Within HSE06, a (100)-oriented surface of CsMgBi (P4/nmm) (12.5 Å film) is found to have an ionization potential of 3.43 eV.

The (010) surface of InPd4Sb3 (Imm2) (11.2 Å film) was studied in PBEsol, where its density of states within about 0.2 eV of the Fermi level equals 0.658 states/eV per atom.

Ta2PtAl3 (R-3m) was studied in rev-vdW-DF2, where its density of states within about 0.4 eV of the Fermi level equals 0.478 states/eV per atom.

Within r²SCAN+SOC, La3GeS2 (P-3m1) is found to have a density of states within about 0.4 eV of the Fermi level of 0.427 states/eV per atom.

A neutral gold antisite on the tantalum site in TaAu4 (C2/m) (30-atom cell, Au-rich) was studied in r²SCAN+SOC (remark: doubtful: it includes the strain energy of another functional's geometry), where its formation energy equals -0.45 eV.

Within r2SCAN, InGa2Te2Se (Cm) (remark: doubtful: it includes the strain energy of another functional's geometry) is found to have a formation energy of -0.51 eV per atom.

The (100) surface of V3W2Mo3 (Immm) (7.7 Å film) was studied in r²SCAN+SOC, where its work function equals 3.98 eV.

Within r2SCAN, Ta2PtNiCu2Al2 (P-4m2) is found to have a density of states within about 0.4 eV of the Fermi level of 0.413 states/eV per atom.

Within HSE06, RuPd2Ni3GeSi2 (Amm2) is found to have a density of states within about 0.4 eV of the Fermi level of 0.310 states/eV per atom.

A (110)-oriented surface of NbCo2Cu (Fm-3m) (6.1 Å film) was studied in r2SCAN, where its mean distance to the nearest neighbour equals 2.434 Å, its distance between the film's outermost nuclei equals 4.270 Å and its shortest distance between two atoms equals 2.390 Å.

Within TM, a (10-10)-oriented surface of Sr2Ni3 (P-3m1) (3.5 Å film) (remark: doubtful: it includes the strain energy of another functional's geometry) is found to have a surface energy of 1.31 J/m².

The (11-20) surface of Cr2GaC (R-3m) (5.7 Å film) was studied in HSE12, where its net magnetic moment equals 1.30 μB per atom.

The neutral oxygen self-interstitial in barium cuprate (BaCuO2) (P3121) (36-atom cell) was studied in r2SCAN, where its density of states within about 0.4 eV of the Fermi level equals 0.410 states/eV per atom.

A (10-11)-oriented film of V7Co6 (about 8 Å thick) was studied in HSE06 (remark: doubtful: a missing or small moment may come from starting with too little spin, or none), where its work function equals 4.29 eV.

Within r2SCAN, Pt2Ni3Si2 (C2/m) is found to have a density of states within about 0.4 eV of the Fermi level of 0.510 states/eV per atom, a shear modulus (Hill average) of 68.31 GPa, a Young's modulus (Hill average) of 186.0 GPa, a Poisson's ratio (Hill average) of 0.362, a longitudinal speed of sound in a polycrystal of 5.129 km/s and a transverse speed of sound in a polycrystal of 2.389 km/s.

Nb5V3C3N5 (P3m1) was studied in PBEsol+DMFT, where its largest lasting moment of a d shell in the paramagnet equals 0.242 μB and its largest instantaneous moment of a d shell equals 1.741 μB.

Within HSE06, a neutral cobalt monovacancy (site 2 of 2) in VCo4Al5 (P4/mmm) (40-atom cell) is found to have a density of states within about 0.4 eV of the Fermi level of 0.281 states/eV per atom.

A (001)-oriented surface of silver antimony sulfide (AgSbS2) (P2/c) (10.8 Å film) was studied in LDA, where its ionization potential equals 5.60 eV.

Within r2SCAN, a manganese dopant on a cobalt site (6-fold site) in Sc3Co2In4 (P-6) (1 in 6) is found to have a substitution energy of 0.13 eV.

Within r2SCAN, ordered Sn0.4Ge0.6Se0.2Te0.8 (R3m) is found to have a volume of 29.1 Å³ per atom.

ordered Cu2HfSe2.5S0.5 (Pm) was studied in PET-MAD-S 1.6 (machine-learned potential), where its volume equals 21.0 Å³ per atom.

Within r2SCAN, Ti2NiPtGe2 (P-4m2) is found to have a volume of 16.2 Å³ per atom.

The (110) surface of Ca2NiCuSn4 (Amm2) (7.8 Å film) was studied in PBEsol, where its surface energy equals 0.85 J/m².

Within r2SCAN, Ba3ScTi2O9 (P-3m1) is found to have a spin polarisation near the Fermi level of -45.11 %.